When trigonal KAg3Mn(CN)6 in P312, trigonal is calculated with r2SCAN meta-GGA, the bulk modulus is 27 GPa.
When monoclinic Ca2BiScO6 in P21/c, monoclinic is calculated with an optimally tuned hybrid (PBE-based, with a spin-orbit correction), the calculated excess of the least direct gap over the band gap, by the optimally tuned hybrid is 0.18 eV.
When triclinic ErSbO4 in P-1, triclinic is calculated with HSE06 hybrid DFT (remark: 4f levels left out), the calculated least direct gap is 4.36 eV and the calculated band gap with spin-orbit coupling is 4.28 eV.
We ran the study of a defect (r2SCAN+rVV10, against HSE06's band edges) on As_Se in guanajuatite (bismuth selenide) and found that its defect's formation energy in mid-gap, under the growth that favours it is 0.67 eV.
We ran r2SCAN meta-GGA on tetragonal LiAg2PS4 in I-42m, tetragonal and found that its shear modulus is 14 GPa and its Young's modulus is 38 GPa.
When tetragonal Ca3MgTe4 in P4/mmm, tetragonal is calculated with HSE06 hybrid DFT, the calculated least direct gap is 2.24 eV.
We ran r2SCAN meta-GGA on tetragonal Os3PtAl4 in P4/mmm, tetragonal and found that its bulk modulus is 242 GPa.
We ran r2SCAN meta-GGA on orthorhombic Zr3OsO (010) in Cmcm, orthorhombic and found that its work function is 3.38 eV.
We ran PET-MAD on the (110) surface of Fe3PdSb8 in P2/m and found that its adsorption energy of whole H2O by a learned potential, which relaxed the structures is -0.48 eV.
We ran r2SCAN+D4 on triclinic Te3SeO8 in P-1, triclinic and found that its density is 5.55 g/cm³ and its energy above competing phases is -5 meV/atom.
We ran r2SCAN meta-GGA on monoclinic Ca3MoO6 (11-3) in P21/c, monoclinic and found that its surface energy is 1.06 J/m2.
We ran r2SCAN meta-GGA on tetragonal NdCu4Al8 (100) in I4/mmm, tetragonal and found that its adsorption energy of H by r2SCAN is -0.59 eV.
When tetragonal Ti3Cu4 in I4/mmm, tetragonal (face: (1 0 7)) is calculated with r2SCAN, with faces that a learned potential relaxed and DFT didn't, the formation energy of a 5 nm particle, from slabs that a learned potential relaxed and DFT didn't is 0.107 eV per atom.
When orthorhombic Li3FeO3 (001) in Pnma, orthorhombic is calculated with r2SCAN+U, the surface energy is 0.91 J/m2.
When monoclinic Mg2HgSe3 in Cc, monoclinic is calculated with r2SCAN+rVV10, the volume is 26.9 Å³/atom.
We ran r2SCAN+rVV10 on trigonal Nb2MoO6 in P-31m, trigonal and found that its largest atomic moment is 1.57 μB, its magnetisation is 0.00 T, its size of the spin polarisation at Fermi level is 0.00 % and its lead of parallel spins over the best other order is -31 meV per magnetic atom.
When a neutral Mn vacancy in TaMnPt2 in I4/mmm (Mn-rich) is calculated with r2SCAN meta-GGA, the formation energy is 1.52 eV.
We ran r2SCAN meta-GGA on L12 triiron aluminide and found that its largest atomic moment is 2.58 μB, its magnetisation is 1.74 T, its size of the spin polarisation at Fermi level is 47 % and its lead of parallel spins over the best other order is 136 meV per magnetic atom. In experiments on Fe3Al (D03, Fm-3m), the ordered moment is 2.14 μB (for Fe, the other Fe site, not Fe1). In experiments on Fe3Al (Fm-3m), the saturation magnetisation is 1.1 T (293 K).
We ran r2SCAN+rVV10 on orthorhombic PtGeS in Pca21, orthorhombic and found that its net magnetic moment is 0.00 μB/atom.
When monoclinic RbAuS3 in C2/c, monoclinic is calculated with r2SCAN meta-GGA, the density is 4.41 g/cm³, the energy above competing phases is 23 meV/atom and the cohesive energy is 3.13 eV/atom.
We ran r2SCAN meta-GGA on LaAu in Pnma and found that its net magnetic moment is 0.00 μB/atom.
We ran r2SCAN meta-GGA on trigonal TlAs3O8 in P-3, trigonal and found that its net magnetic moment is 0.00 μB/atom.
We ran r2SCAN+rVV10 on tetragonal Sr5Mn5O13 in P4/m, tetragonal and found that its shear modulus is 92 GPa and its Young's modulus is 228 GPa.
When O_i in hexagonal Zr5CuSb3 in P63/mcm, hexagonal is calculated with r2SCAN meta-GGA, the binding energy of one added O atom is 2.69 eV, the volume that one added O atom takes up is 9.2 Å³ and the change of the cell's net moment with one O atom added is 0.00 μB.
When rhombohedral LuBiTe3 in R-3m, rhombohedral is calculated with r2SCAN+rVV10, the shear modulus is 17 GPa and the Young's modulus is 42 GPa.
We ran r2SCAN meta-GGA on tetragonal Cu2InBS4 in I-4, tetragonal and found that its density is 4.53 g/cm³, its energy above competing phases is 27 meV/atom and its cohesive energy is 4.03 eV/atom.
When tetragonal HfPd8 (110) in I4/mmm, tetragonal is calculated with r2SCAN meta-GGA (remark: on (110), next to Pd), the barrier to splitting adsorbed H2S in r2SCAN is 0.05 eV, the energy of H2S's fragments side by side in r2SCAN is -2.09 eV and the transition-state energy for splitting H2S in r2SCAN is -0.766 eV.
We ran r2SCAN meta-GGA on monoclinic ZrCrMn (120) in Pm, monoclinic and found that its surface energy is 2.07 J/m2.
When tetragonal Tl3ZnCl5 in I4/mcm, tetragonal is calculated with HSEsol, the calculated band gap is 4.03 eV.
We ran HSE06 hybrid DFT on tetragonal CoGa3 in P42/mnm, tetragonal and found that its calculated band gap is 0.00 eV. As measured, it has a band gap of 0 eV (tetragonal, a metal, no gap).
We ran r2SCAN+rVV10 on CoScTe in F-43m (remark: no self-trapped carrier was found) and found that its hole self-trapping energy is 0.00 eV.
We ran RPA, on RPBE's structures on D022 titanium trialuminide (112) (sites: 2) and found that its adsorption energy of CO in the RPA is -1.12 eV.